Computed values

Hf3Pd2ZnAl3 (P-62m) | r2SCAN | interband ε2 (0.5 eV) 57 | interband ε2 (0.75 eV) 55 | interband ε2 (1 eV) 40 | interband ε2 (1.25 eV) 35 | interband ε2 (1.5 eV) 30 | interband ε2 (2 eV) 26
La2Ni3Si2 (P21/c) | r2SCAN | interband ε2 (0.5 eV) 64 | interband ε2 (0.75 eV) 51 | interband ε2 (1 eV) 42 | interband ε2 (1.25 eV) 30 | interband ε2 (1.5 eV) 22 | interband ε2 (2 eV) 19
Zr2Ni3Zn (P63/mmc) | r2SCAN | interband ε2 (3 eV) 14 | interband ε2 (5 eV) 6.4
La2PtGa3 (Pmm2) | r2SCAN | interband ε2 (3 eV) 9.7 | interband ε2 (5 eV) 8.8
Sr2CaIn2Bi4 (C2/m) | r2SCAN+rVV10 | interband ε2 (3 eV) 20 | interband ε2 (5 eV) 5.9
Sc3NiIr (Pmmn) | r2SCAN | interband ε2 (0.5 eV) 56 | interband ε2 (0.75 eV) 31 | interband ε2 (1 eV) 26 | interband ε2 (1.25 eV) 25 | interband ε2 (1.5 eV) 24 | interband ε2 (2 eV) 19
YPd2Ag (P4/mmm) | r2SCAN | interband ε2 (0.5 eV) 22 | interband ε2 (0.75 eV) 30 | interband ε2 (1 eV) 34 | interband ε2 (1.25 eV) 35 | interband ε2 (1.5 eV) 32 | interband ε2 (2 eV) 23
Ba2Sr2Mg3 (R-3m) | r2SCAN | interband ε2 (0.5 eV) 99 | interband ε2 (0.75 eV) 42 | interband ε2 (1 eV) 19 | interband ε2 (1.25 eV) 12 | interband ε2 (1.5 eV) 9.4 | interband ε2 (2 eV) 8.4
Sc4Co3Pt (Pmmm) | r2SCAN | interband ε2 (0.5 eV) 11 | interband ε2 (0.75 eV) 8.6 | interband ε2 (1 eV) 16 | interband ε2 (1.25 eV) 17 | interband ε2 (1.5 eV) 16 | interband ε2 (2 eV) 18
VW (P21/m) | r2SCAN | interband ε2 (3 eV) 20 | interband ε2 (5 eV) 21
YCoAl4 (Pmma) | r2SCAN | interband ε2 (3 eV) 19 | interband ε2 (5 eV) 8.6
ordered Ba0.5Ca0.5RhIn2 (Amm2) | r2SCAN | interband ε2 (0.5 eV) 47 | interband ε2 (0.75 eV) 32 | interband ε2 (1 eV) 28 | interband ε2 (1.25 eV) 26 | interband ε2 (1.5 eV) 21 | interband ε2 (2 eV) 13
ScPd3Al2 (P4/mmm) | r2SCAN | interband ε2 (0.5 eV) 25 | interband ε2 (0.75 eV) 37 | interband ε2 (1 eV) 39 | interband ε2 (1.25 eV) 24 | interband ε2 (1.5 eV) 14 | interband ε2 (2 eV) 7.4
Ca7Bi3N2 (Cmmm) | r2SCAN+rVV10 | interband ε2 (0.5 eV) 13 | interband ε2 (0.75 eV) 3.2 | interband ε2 (1 eV) 3.2 | interband ε2 (1.25 eV) 5.2 | interband ε2 (1.5 eV) 4.8 | interband ε2 (2 eV) 3.0
ThCr2Si2-type CeIr2Si2 | r2SCAN | interband ε2 (3 eV) 12 | interband ε2 (5 eV) 9.5
Ba2Zn3Ga (Fmmm) | r2SCAN | interband ε2 (0.5 eV) 74 | interband ε2 (0.75 eV) 39 | interband ε2 (1 eV) 33 | interband ε2 (1.25 eV) 27 | interband ε2 (1.5 eV) 17 | interband ε2 (2 eV) 7.0
CaIrPdGe2 (I-4m2) | r2SCAN | interband ε2 (3 eV) 9.0 | interband ε2 (5 eV) 6.2
Ca2Ni3Ge (P63/mmc) | r2SCAN | interband ε2 (3 eV) 9.7 | interband ε2 (5 eV) 5.4
Fr2NaCdF6 (Fm-3m) | r2SCAN | interband ε2 (3 eV) 0.00 | interband ε2 (5 eV) 0.00
Hf2VAuN (P4/mmm) | r2SCAN | interband ε2 (3 eV) 13 | interband ε2 (5 eV) 7.6
Ni3Zn (Pm-3m) | r2SCAN | interband ε2 (3 eV) 8.6 | interband ε2 (5 eV) 7.6
Sr4Mg3Ga (P4/mmm) | r2SCAN | interband ε2 (3 eV) 5.2 | interband ε2 (5 eV) 1.9
Nb2RuZn3 (P63/mmc) | r2SCAN | interband ε2 (3 eV) 18 | interband ε2 (5 eV) 6.3
CaY5N6 (C2/m) | r2SCAN | interband ε2 (3 eV) 3.8 | interband ε2 (5 eV) 3.1
Re3Ge7 (Cmcm) | r2SCAN | interband ε2 (0.5 eV) 4.1 | interband ε2 (0.75 eV) 4.3 | interband ε2 (1 eV) 4.8 | interband ε2 (1.25 eV) 8.1 | interband ε2 (1.5 eV) 11 | interband ε2 (2 eV) 15
Zr6ZnTe2 (P-62m) | r2SCAN | interband ε2 (0.5 eV) 42 | interband ε2 (0.75 eV) 59 | interband ε2 (1 eV) 40 | interband ε2 (1.25 eV) 40 | interband ε2 (1.5 eV) 29 | interband ε2 (2 eV) 22
BaCu3Se3 (Pm-3n) | r2SCAN | interband ε2 (3 eV) 7.7 | interband ε2 (5 eV) 5.1
L12 ZrRh3 | r2SCAN | interband ε2 (3 eV) 22 | interband ε2 (5 eV) 11
Y3Ni4Ga2 (C2/m) | r2SCAN | interband ε2 (3 eV) 10 | interband ε2 (5 eV) 6.8
HfPd9Ga2 (P4/mmm) | r2SCAN | interband ε2 (3 eV) 13 | interband ε2 (5 eV) 7.3
Co5Pt (P4/mmm) | r2SCAN | interband ε2 (0.5 eV) 69 | interband ε2 (0.75 eV) 52 | interband ε2 (1 eV) 44 | interband ε2 (1.25 eV) 33 | interband ε2 (1.5 eV) 25 | interband ε2 (2 eV) 20
Cu4AgAu (F-43m) | r2SCAN | interband ε2 (0.5 eV) 98 | interband ε2 (0.75 eV) 51 | interband ε2 (1 eV) 33 | interband ε2 (1.25 eV) 24 | interband ε2 (1.5 eV) 14 | interband ε2 (2 eV) 15